Q: What does DFT-r2SCAN give for Sr2Pt2Zn (space group Immm)?
A: The average Sr Bader charge is 1.33 e, the average Pt Bader charge is -1.35 e and the average Zn Bader charge is 0.05 e.